Computed values

formula; symmetry; theory; DOS near E_F (about ±0.2 eV) [states/eV per atom]; degree of spin polarisation around E_F [%]; largest atomic spin magnetic moment [μB]
Mg-Ce-Pt-Cu compound Mg4Ce2PtCu; Amm2; DFT-HSE06; 0.415; 4.83; 1.002